compound  system  functional  remark  result
melt-quenched amorphous InGaZnO4 (quench rate 270 K/ps)  In atom (bonded to 5 O; 3.03 Å from the defect) at an O vacancy holding one H (charge -1; as H on metal; the missing O was bonded to 1 In, 1 Ga and 2 Zn; nearest metals Zn at 1.8 Å, In at 2.0 Å, Ga at 2.2 Å, Zn at 2.3 Å and In at 3.4 Å)  HSE06 on r2SCAN geometries  such values missed their lab check, which had only other elements; a learned potential made the glass; it may ionize in a larger cell; metals trap two of the electrons, and in HSE06 such forms are almost never as stable as charge +1; includes a lasting rearrangement of the glass; the sign means little, as η is near 1  ¹¹⁵In quadrupole coupling C_Q (eQV_zz/h) 174 MHz
In-Zn-O in the amorphous phase (In:Zn at. ratio 1:3)  In atom (bonded to 6 O; 3.74 Å from the defect) at interstitial H (charge -1; as H on metal; nearest metals Zn at 1.6 Å, Zn at 1.7 Å, In at 2.7 Å, Zn at 2.7 Å and In at 2.8 Å)  HSE06 on r2SCAN geometries  such values missed their lab check, which had only other elements; a learned potential made the glass; usually not the lowest form at this charge; the sign means little, as η is near 1  ¹¹⁵In quadrupole coupling C_Q (eQV_zz/h) 200 MHz
amorphous In-Ga-Zn-O (In:Ga:Zn = 5:1:3)  In atom (bonded to 6 O; 3.46 Å from the defect) at an O vacancy (charge 0; the missing O was bonded to 3 In and 1 Ga; nearest metals In at 2.0 Å, In at 2.1 Å, In at 2.3 Å, Ga at 2.6 Å and In at 3.5 Å)  LAK on r2SCAN geometries  such values missed their lab check, which had only other elements; a learned potential made the glass; it may ionize in a larger cell  ¹¹⁵In quadrupole coupling C_Q (eQV_zz/h) -150 MHz
amorphous In-Ga-Zn oxide (In:Ga:Zn = 3:1:1)  In atom (bonded to 6 O; 3.66 Å from the defect) at an O vacancy holding two H (charge 0; as two H on metals; the missing O was bonded to 3 In and 1 Ga; nearest metals Ga at 1.8 Å, In at 2.3 Å, In at 2.7 Å, In at 2.7 Å and In at 3.4 Å)  HSE06 on r2SCAN geometries  such values missed their lab check, which had only other elements; a learned potential made the glass  ¹¹⁵In quadrupole coupling C_Q (eQV_zz/h) -150 MHz
amorphous In-Zn oxide (In:Zn = 1:5)  In atom (bonded to 5 O at 2.06 to 2.54 Å), defect-free, quenched sample 2  LAK on r2SCAN geometries  such values missed their lab check, which had only other elements; a learned potential made the glass  ¹¹⁵In quadrupole coupling C_Q (eQV_zz/h) 116 MHz
am-In2O3  In atom (with a share of the trapped electrons; neighbours O at 2.13, 2.19, 2.28 and 2.61 Å; nearest metal In at 3.04 Å; 1.51 Å from the defect) at an O vacancy (charge 0; the missing O was bonded to 3 In; nearest metals In at 1.5 Å, In at 1.8 Å, In at 3.0 Å, In at 3.6 Å and In at 3.7 Å)  r²SCAN  such values missed their lab check, which had only other elements; a learned potential made the glass  ¹¹⁵In quadrupole coupling C_Q (eQV_zz/h) -233 MHz; quadrupolar asymmetry parameter η_Q 0.43
In-Zn-O in the amorphous phase (In:Zn at. ratio 5:1)  In atom (bonded to 6 O at 2.03 to 2.47 Å), melt-quench model no. 1, without defects  r2SCAN with semicore states  such values missed their lab check, which had only other elements; a learned potential made the glass  ¹¹⁵In quadrupole coupling C_Q (eQV_zz/h) -302 MHz
In-Zn-O in the amorphous phase (In:Zn at. ratio 2:1)  In atom (bonded to 5 O; 3.51 Å from the defect) at an O vacancy holding one H (charge +1; as H on metal; the missing O was bonded to 3 In; nearest metals In at 1.8 Å, In at 2.1 Å, In at 3.5 Å, In at 3.6 Å and In at 3.6 Å)  r²SCAN  such values missed their lab check, which had only other elements; a learned potential made the glass; includes a lasting rearrangement of the glass  ¹¹⁵In quadrupole coupling C_Q (eQV_zz/h) -190 MHz; quadrupolar asymmetry parameter η_Q 0.44